{"compound": "a-MoO3 surface (4.1 OH nm⁻²) representing the native oxide of molybdenum", "system": "reaction O-H* + MoCl5 → O-MoCl4* + HCl at a full inhibitor layer of pyridine (bound by pyridine → C5H4N* + H*; 2.0 per nm²), less one molecule per cell,, 1.46 nm² of surface per supercell", "method": "rev-vdW-DF2//r2SCAN+rVV10", "remark": "not checked against measurements; a structure isn't fully relaxed; one patch of a glass that a learned potential made", "reaction energy between isolated reactants and isolated products [eV]": -0.89}